| formula | space group | functional | remark | result |
|---|---|---|---|---|
| Ti3As4 | C2/m, No. 12 | r2SCAN+rVV10 | the magnetic order is undecided | maximum atomic magnetic moment μ_max 0.32 μ_B; spontaneous magnetization 0.00 T; spin polarization ratio at the Fermi energy (absolute value) 0.00 %; lowest energy among non-FM spin configurations, referenced to FM -0.8 meV per magnetic atom |
| FeAlB | Pmma, No. 51 | r2SCAN | - | maximum atomic magnetic moment μ_max 1.53 μ_B; spontaneous magnetization 0.26 T; spin polarization ratio at the Fermi energy (absolute value) 21 %; lowest energy among non-FM spin configurations, referenced to FM -17 meV per magnetic atom |
| Nb2OS2 | I4/mmm, No. 139 | r2SCAN+rVV10 | - | maximum atomic magnetic moment μ_max 0.48 μ_B; spontaneous magnetization 0.00 T; spin polarization ratio at the Fermi energy (absolute value) 0.00 %; lowest energy among non-FM spin configurations, referenced to FM -31 meV per magnetic atom |
| MnWN2 | R3m, No. 160 | r2SCAN | - | maximum atomic magnetic moment μ_max 3.49 μ_B; spontaneous magnetization 0.00 T; lowest energy among non-FM spin configurations, referenced to FM -357 meV per magnetic atom |